Calculated properties

amorphous SiO2 with 4.1 OH/nm², reaction O-H* + O-SnBr3* → (O)2SnBr2* + HBr (later ligand exchange; following O-H* + SnBr4 → O-SnBr3* + HBr; the grafted Sn is bonded to one O of the surface), 1.45 nm² supercell | RPBE//r2SCAN+rVV10 (remark: r2SCAN+rVV10 missed its lab check on barriers; one patch of a glass that a learned potential made) | activation energy E_a 1.38 eV | backward barrier from the adsorbed products 0.28 eV | overall reaction barrier, maximum energy rise from any state to a subsequent state, including product desorption 1.38 eV
β-Si3N4(0001) with 6.0 NH2 and 6.0 NH per nm², reaction N-SiH2Me* + NH3 → N-SiHMe(NH2)* + H2 (co-reactant's ligand exchange; following N-H* + SiH3Me → N-SiH2Me* + H2; the grafted Si is bonded to one NH of the surface), 1.50 nm² cell | r2SCAN+rVV10 (remark: this method missed its lab check on barriers) | energy barrier relative to the adsorbed reactants 1.57 eV | transition state energy E_TS referenced to the non-interacting reactants 1.25 eV | backward activation energy from the adsorbed product complex 1.78 eV | effective barrier with desorption included (largest climb from any state to a later one along the reaction path) 1.57 eV
otherwise hydrogen-terminated Ge(001) 2x1 surface, reaction InCl3(g) → InCl2* + Cl* (dissociative adsorption) at the two atoms of one dimer (bare Ge and bare Ge), 2.56 nm² supercell | HSE06-D3(BJ)//r2SCAN+rVV10 (remark: r2SCAN+rVV10 missed its lab check on barriers; a higher saddle may lie on the way; no saddle was found) | E_a from the start of the path 0.07 eV
(100) silicon with a 2×1 dimer reconstruction and every dimer atom singly H-terminated, etch step (*Si)2(*SiH)Si• + SF4(g) → (*Si)2(*SiH)SiF + SF3(g) (the dangling bond taking F from SF4), cell area 1.18 nm² | HSE06-D3(BJ)//r2SCAN+rVV10 (remark: this method missed its lab check on barriers; semilocal DFT tends to lower or remove radicals' barriers) | activation barrier relative to the adsorbed reactants 0.58 eV | transition state energy E_TS referenced to the free reactants 0.11 eV
bare amorphous InGaZnO4, reaction AlMe2(OiPr) → AlMe(OiPr)* + Me* (dissociative adsorption), 1.16 nm² cell | rev-vdW-DF2//r2SCAN+rVV10 (remark: r2SCAN+rVV10 missed its lab check on barriers; a lower path may exist; one patch of a glass that a learned potential made) | energy barrier relative to the adsorbed reactants 0.47 eV | transition state energy E_TS referenced to the non-interacting reactants -2.50 eV | ΔE‡_rev 0.14 eV
hydroxylated monoclinic HfO2(-111), with 2.3 terminal OH and 2.3 bridging OH per nm², reaction O-H* + BH3 → O-BH2* + H2 (first ligand exchange), 1.31 nm² cell | r2SCAN+rVV10 (remark: this method missed its lab check on barriers; other bonds change too) | energy barrier relative to the adsorbed reactants 0.80 eV | transition state energy E_TS referenced to the non-interacting reactants -1.23 eV | backward activation energy from the adsorbed product complex 1.19 eV